Crystal, Space group, Functional, Result
MgSi₅, P6̄m2, PBEsol+D3, electronic density of states near the Fermi level (within about 0.2 eV) 0.392 states/eV per atom
NaAsS₂, Pm, PET-OMat-S (machine-learned potential), Hill shear modulus 11.38 GPa; E_Hill 29.17 GPa; isotropic Poisson ratio (VRH) 0.281; polycrystalline longitudinal elastic wave velocity v_l 3.614 km/s; isotropic aggregate V_S 1.994 km/s; θ_D from the mean sound velocity 230.9 K
Sc4N3, Pm-3m, GGA-PBEsol, formation energy from the elements -1.7 eV per atom
Al₂Pd₃Y, P6/mmm, r²SCAN+SOC, formation energy from the elements -0.9 eV per atom